Computed values

Crystal & Space group & Method & Density [g/cm³] & Energy above competing phases [meV/atom] & Cohesive energy [eV/atom] & States at Fermi level [per eV per atom] \\
\hline
Ti2Zn3Al3 & Pmmm & r2SCAN & 5.19 & -6 & 3.47 & 0.35 \\